Computed values

DFT-LDA predicts that the (10$\bar{1}$2) surface plane of Pb$_3$La$_5$ (#193) has a WF of 3.35 eV. r2SCAN+rVV10 predicts that the (321) surface of SrSm2Se4 (I-42d) has a surface formation energy of 0.79 J m-2. r2SCAN meta-GGA gives YAgSnSb (P4/nmm) a ΔE$_f$ of -0.60 eV per atom. r2SCAN meta-GGA predicts that an O interstitial (O$_{i}$) in Sc$_{11}$Ge$_{10}$ (#139) has a binding energy of a single interstitial O atom of 3.79 eV, a ΔV on adding one O atom of -0.9 Å3 and a change in total magnetic moment of the cell on adding one O atom of 2.31 μB. r2SCAN meta-GGA gives Pa$_2$PrO$_6$ (#71) a density ρ of 9.34 g/cm^3, an E$_{hull}$ (compound itself excluded from the hull) of 5 meV atom⁻¹ and a total DOS at the Fermi energy of 0.35 per eV per atom. r2SCAN meta-GGA gives langasite-type ZrGa$_5$La$_3$O$_{14}$ a magnetic moment of 0.00 μ_B/atom. r2SCAN+rVV10 gives chalcopyrite zinc tin phosphide a proportion of the equilibrium crystal habit covered by {001} faces of 5.7 %. r2SCAN+rVV10 predicts that the (0 1 2) surface plane of Zr$_3$N$_2$ (#70) has a surface formation energy of 2.16 J m-2. RPBE predicts that Hf$_5$Si$_3$ (#193) (remark: −1.08 eV and −1.24 eV on other faces) has an adsorption energy of atomic hydrogen at the GGA-RPBE level of -1.32 eV. HSE06 hybrid DFT predicts that alpha-Ga$_4$GeO$_8$ has a calculated energy band gap of 4.19 eV. r2SCAN+rVV10 gives the (1 2 $\bar{1}$) surface plane of As$_4$Te$_4$ (#14) a surface formation energy of 0.25 J m-2. r2SCAN meta-GGA predicts that the (1 1 8) surface plane of InPt$_7$Ca$_2$As$_3$ (#119) has a surface formation energy of 1.01 J m-2. r2SCAN+rVV10 gives an As interstitial (As$_{i}$) in Cd$_2$TeSe (#115) a binding energy of a single interstitial As atom of -2.14 eV, a ΔV on adding one As atom of 30.6 Å3 and a change in total magnetic moment of the cell on adding one As atom of 1 μB. r2SCAN+rVV10 predicts that the (10$\bar{1}$1) surface plane of Al$_2$Mg$_{15}$Ba$_2$ (#166) has a WF of 3.34 eV. r2SCAN+rVV10 gives Sillén-type BiBaO$_2$Br a magnetic moment of 0.00 μ_B/atom. r2SCAN meta-GGA gives Hf$_2$Ce$_5$O$_{12}$ (#12) a mean atomic volume of 15.1 Å3/atom. r2SCAN+U+rVV10, without spin-orbit coupling, over all directions gives wolframite-type manganese molybdate an electron band mass of 2.85 mₑ. r2SCAN meta-GGA predicts that the neutral O vacancy (V$_{O}$) in cubic Ti$_3$Zn$_2$O$_8$ has a total magnetic moment difference (cell with one vacancy minus perfect cell) of 0.00 μB. r2SCAN meta-GGA gives Pt$_5$S$_4$ (#14) a shear modulus G of 67 GPa and a Young's modulus of 177 GPa. derived from HSE06, and from the study of self-trapping (r2SCAN+rVV10, with the carrier's self-interaction removed), with any spin-orbit correction gives C$_4$P$_2$F$_{12}$ (#2) a calculated band gap (including any spin-orbit correction) minus the self-trapped hole level depth of 4.23 eV. r2SCAN meta-GGA gives the (0 0 1) surface plane of Ga$_2$Ca$_4$N (#141) a surface formation energy of 0.82 J m-2. r2SCAN meta-GGA gives InHg$_2$CuS$_4$ (#82) a mean atomic volume of 23.5 Å3/atom. RPBE predicts that Sr2Pt10H (Cmm2) (remark: +0.55 eV on another face) has an adsorption energy of atomic oxygen at the GGA-RPBE level of -0.08 eV. r2SCAN meta-GGA predicts that the (0 1 0) surface plane of Ni$_5$Mn (#65) has a WF of 4.64 eV. DFT-LDA gives GaY$_3$N$_2$ (#194) a mean atomic volume of 17.2 Å3/atom. RPBE predicts that the (0001) surface plane of CuLi$_2$As (#194) (remark: on (0001), next to As, Cu and Li) has a dissociation barrier of adsorbed N$_2$ (RPBE) of 4.57 eV, an activation barrier E$_a$ for dissociating gaseous N$_2$ on the surface, calculated with the RPBE functional of 4.40 eV, a final-state energy E$_{FS}$ for N$_2$ dissociation (adjacent fragments, RPBE) of 3.70 eV and a transition-state energy E$_{TS}$ for dissociative adsorption of N$_2$ with the RPBE functional of 4.404 eV. r2SCAN meta-GGA predicts that YHf3N4 (R-3m) has a shear modulus G of 163 GPa and a Young's modulus of 403 GPa. GW (G₀W₀@r2SCAN) gives ScCsP$_2$S$_7$ (#5) (start: r²SCAN) a calculated energy band gap of 4.07 eV. r2SCAN meta-GGA predicts that Zn$_3$Rh$_2$Li (#65) has a B$_0$ of 131 GPa. r2SCAN meta-GGA gives Al$_5$Ca$_3$NaSiO$_{13}$ (#1) a density ρ of 2.55 g/cm^3, an E$_{hull}$ (compound itself excluded from the hull) of 66 meV atom⁻¹ and a cohesive energy of the solid of 6.07 eV per atom. r2SCAN meta-GGA gives Ta2CoB2 (Immm) a density ρ of 13.43 g/cm^3, an E$_{hull}$ (compound itself excluded from the hull) of 29 meV atom⁻¹, a cohesive energy of the solid of 7.30 eV per atom and a total DOS at the Fermi energy of 0.38 per eV per atom. HSE06 hybrid DFT predicts that CdSrSi$_2$P$_4$ (#82) has a calculated E$_g$ (direct) of 1.00 eV and a calculated E$_g$ (with SOC) of 1.00 eV.